{"formula": "GeBi2Te4", "sg": "R3m", "case": "sheet, 1 layer", "xc": "DFT (LDA)", "remark": "doubtful: it includes the strain energy of another functional's geometry", "formation enthalpy [eV atom⁻¹]": -0.07}
{"formula": "In2Al3As5", "sg": "C2", "xc": "MACE-MPA-0 (machine-learned potential)", "formation enthalpy [eV atom⁻¹]": -0.38}
{"formula": "TaPtAs2Br2", "sg": "Pm", "xc": "optB88-vdW", "remark": "doubtful: it includes the strain energy of another functional's geometry", "formation enthalpy [eV atom⁻¹]": -0.41}
{"formula": "Al₃AsSb₂", "sg": "Imm2, no. 44", "xc": "DFT-PBEsol", "remark": "doubtful: it includes the strain energy of another functional's geometry", "formation enthalpy [eV atom⁻¹]": -0.19}
{"formula": "GaAlNAs", "sg": "P222₁, no. 17", "xc": "DFT-PBE", "formation enthalpy [eV atom⁻¹]": -0.32}
{"formula": "wurtzite AlN", "experiment": "formation enthalpy -318 kJ/mol (hexagonal, 298 K)", "xc": "SevenNet-0 (machine-learned potential)", "formation enthalpy [eV atom⁻¹]": -1.45}
{"formula": "YNi2Ge2", "sg": "I4/mmm", "xc": "DFT-PBE", "formation enthalpy [eV atom⁻¹]": -0.69}
{"formula": "ordered Al₀.₂₅Ga₀.₇₅Te₀.₃₇₅Se₀.₃₇₅S₀.₂₅", "sg": "Pm, no. 6", "xc": "PBE+D4", "remark": "doubtful: it includes the strain energy of another functional's geometry", "formation enthalpy [eV atom⁻¹]": -0.49}
{"formula": "ordered BiSbSe₁.₅Te₁.₅", "sg": "Pm, no. 6", "case": "free-standing 2D crystal, 1 layer", "xc": "PBE+rVV10L", "remark": "doubtful: it includes the strain energy of another functional's geometry", "formation enthalpy [eV atom⁻¹]": -0.18}
{"formula": "IrCoNiSi₆", "sg": "I4mm, no. 107", "xc": "DFT-PBE", "formation enthalpy [eV atom⁻¹]": -0.45}
{"formula": "Sn₂SiGe₃", "sg": "Cm, no. 8", "xc": "PET-OMat-S (machine-learned potential)", "formation enthalpy [eV atom⁻¹]": 0.06}
{"formula": "Cs2PbSnI6", "sg": "Pmc21", "xc": "SevenNet-0 (machine-learned potential)", "formation enthalpy [eV atom⁻¹]": -1.16}
{"formula": "LiMnAsO₄", "sg": "Pnma, no. 62", "xc": "WC", "remark": "not the ground state; doubtful: it includes the strain energy of another functional's geometry", "formation enthalpy [eV atom⁻¹]": -1.51}
{"formula": "Pb2SeS", "sg": "P4/mmm", "xc": "MACE-MPA-0 (machine-learned potential)", "formation enthalpy [eV atom⁻¹]": -0.55}
{"formula": "Pd2Al", "sg": "Pnma", "xc": "SevenNet-0 (machine-learned potential)", "formation enthalpy [eV atom⁻¹]": -0.83}
{"formula": "Pb5Sn2S4Se3", "sg": "Imm2", "xc": "DFT (r2SCAN)", "formation enthalpy [eV atom⁻¹]": -0.60}